Formula; Case; Theory; Remark; ΔBE(Zn 2p) relative to the Zn mean in the defect-free film [eV]
amorphous InGaZnO4; "Zn atom (neighbours O at 1.90, 1.97 and 2.03 Å; H at 1.71 Å; nearest metal Ga at 2.93 Å; 1.71 Å from the defect) at an O vacancy holding two H (charge 0; as two H on metals; the missing O was bonded to 2 In, 1 Ga and 1 Zn; nearest metals In at 2.1 Å, Zn at 2.2 Å, Ga at 2.3 Å, In at 2.6 Å and Zn at 3.0 Å)"; LAK ΔSCF on r2SCAN geometries; "not checked against measurements; a learned potential made the glass"; 0.20